With r²SCAN, we obtain for Mg15Ag [P-6m2] a Mg–Ag nearest-neighbor distance of 3.06 Å and a minimum Mg–Mg interatomic distance of 3.09 Å.
Calculations on Ba3Sc2O5Br2 [I4/mmm] with r2SCAN+rVV10 yield a Sc–O nearest-neighbor distance of 1.96 Å, a Ba–O nearest-neighbor distance of 2.69 Å and a Sc–Br nearest-neighbor distance of 3.22 Å.
Calculations on Ca2YWO6 [P21/c] with r2SCAN+U yield a W–O nearest-neighbor distance of 1.92 Å, an Y–O nearest-neighbor distance of 2.22 Å and a Ca–O nearest-neighbor distance of 2.31 Å.
With r²SCAN, we obtain for Sr4Ag2Ga [R-3m] a Sr–Ag nearest-neighbor distance of 3.30 Å and a Sr–Ga nearest-neighbor distance of 3.30 Å.